Task: estimate the PBEsol result for Y₃O in R-3c, no. 167.
Answer: DOS within ~0.2 eV of E_F 1.054 states/eV per atom